When gaseous GeCl2(OMe2)⁻ (doublet, in loosely held pieces, anion of: dichloro(dimethyl ether)germanium) is calculated with ωB97X-D3(BJ), the shortest Ge-Cl distance is 2.316 Å and the Ge-O distance is 5.034 Å.